Computed values

- BaNi<sub>3</sub>O<sub>4</sub> (No. 65), at the lattice parameters of BaCu<sub>3</sub>O<sub>4</sub>: DFT (PBEsol) magnetic moment per atom 0.25 μB per atom